Computed values

Formula	Case	Method	Remark	Result
interstitial H in amorphous In-Si oxide (In:Si = 5:1)	155-atom sample no. 6, Fermi level at the conduction band minimum, against ½H2	HISS	a learned potential made the glass; not checked against measurements; includes a lasting rearrangement of the glass	formation energy E_f at the most favorable site for OH with two neighboring trapped electrons at charge -1 -0.78 eV
interstitial H in amorphous In2O3 (in cells of 150 atoms)	150-atom model no. 1, E_F = E_CBM, chemical potential from ½H2	hybrid DFT (HSE06)	a learned potential made the glass; not checked against measurements; includes a lasting rearrangement of the glass	formation energy E_f at the most favorable site for OH with two neighboring trapped electrons at charge -1 0.04 eV
interstitial H in amorphous In-Ga-Mg oxide (In:Ga:Mg = 1:1:1)	154-atom sample no. 3, Fermi level at the conduction band minimum, against ½H2	HISS	a learned potential made the glass; not checked against measurements	formation energy at the most stable site in charge state +1 -0.30 eV; lowest formation energy over sites at charge -1, considering only hydride configurations at -1 0.17 eV
V_O in a-In-Zn-O (In:Zn = 1:2)	156-atom model no. 2, E_F = E_CBM, chemical potential from ½O2	HISS	a learned potential made the glass; not checked against measurements	formation energy at the most stable site in charge state +2 2.47 eV
interstitial hydrogen in amorphous indium titanium oxide (In:Ti = 5:1)	155-atom model no. 3, E_F = E_CBM, chemical potential from ½H2	HISS	a learned potential made the glass; not checked against measurements	formation energy at the most stable site in charge state +1 -0.76 eV; lowest formation energy over sites at charge -1, considering only hydride configurations at -1 0.44 eV; formation energy E_f at the most favorable site for OH with two neighboring trapped electrons at charge -1 -0.28 eV
interstitial hydrogen in amorphous indium gallium zinc oxide (In:Ga:Zn = 3:1:1)	168-atom model no. 4, E_F = E_CBM, chemical potential from ½H2	DD-PBE0	a learned potential made the glass; not checked against measurements	formation energy at the most stable site in charge state +1 -0.86 eV
interstitial hydrogen in amorphous indium tungsten zinc oxide (In:W:Zn = 3:1:2)	155-atom model no. 3, E_F = E_CBM, chemical potential from ½H2	HISS	a learned potential made the glass; not checked against measurements; includes a lasting rearrangement of the glass	formation energy E_f at the most favorable site for OH with two neighboring trapped electrons at charge -1 -0.65 eV
V_O in amorphous In-Ga-Zn-O (In:Ga:Zn = 2:3:1 at. ratio)	174-atom model no. 4, E_F = E_CBM, chemical potential from ½O2	HISS	a learned potential made the glass; not checked against measurements	formation energy at the most stable site in charge state +2 3.10 eV
interstitial hydrogen in amorphous indium gallium tin oxide (In:Ga:Sn = 4:1:1)	155-atom model no. 4, E_F = E_CBM, chemical potential from ½H2	DFT (r2SCAN)	a learned potential made the glass; not checked against measurements; includes a lasting rearrangement of the glass	formation energy E_f at the most favorable site for OH with two neighboring trapped electrons at charge -1 0.80 eV
interstitial hydrogen in amorphous indium gallium zinc oxide (In:Ga:Zn = 5:1:6)	162-atom model no. 3, E_F = E_CBM, chemical potential from ½H2	DD-PBE0	a learned potential made the glass; not checked against measurements	lowest formation energy over sites at charge -1, considering only hydride configurations at -1 0.43 eV
interstitial hydrogen in amorphous indium tungsten oxide (In:W = 14:1)	mean over samples, E_F = E_c, versus ½H2	hybrid DFT (HSE06)	a learned potential made the glass; not checked against measurements; single trapped electrons weren't searched, and may be lower in hybrids	formation energy at the most stable site in charge state +1 -1.47 eV; lowest formation energy over sites at charge -1, considering only hydride configurations at -1 0.93 eV
V_O in a-In-Zn-O (In:Zn = 1:1)	162-atom model no. 3, E_F = E_CBM, chemical potential from ½O2	hybrid DFT (HSE06)	a learned potential made the glass; not checked against measurements	formation energy at the most stable site in charge state 0 2.26 eV